Computed values

formula	symmetry	system	functional	surface energy σ [J/m²]
RbKCu2O4 (0 1 0) surface	Amm2, no. 38	film thickness 4.7 Å	MACE-MPA-0+D3(BJ) (machine-learned potential)	0.4